RPBE predicts that diffusion of the pair of substitutional Si and a vacancy on Ta sites along the (11-21) twin boundary in WC-type TaN (remark: not checked against measurements; not relaxed in its magnetic state) has a segregation energy from the same defect in bulk TaN (negative if bound) of -2.62 eV.